First-principles data

- Sc₂CrRh₉ (P4/mmm): r2SCAN 3d orbital population per Sc atom (occupied states) 1.8, occupied Sc 3d band center relative to the Fermi level -2.53 eV, 3d orbital population per Cr atom (occupied states) 4.9, occupied Cr 3d band center relative to the Fermi level -2.38 eV, 4d orbital population per Rh atom (occupied states) 8.3, occupied Rh 4d band center relative to the Fermi level -2.68 eV
- C₁₃H₂₀ClN₃O₂ (P1̄): r2SCAN+rVV10 2p orbital population per N atom (occupied states) 3.8, nitrogen 2p band centre (filled states only, valence band top at zero) -5.74 eV, 3p orbital population per Cl atom (occupied states) 5.7, chlorine 3p band centre (filled states only, valence band top at zero) -0.74 eV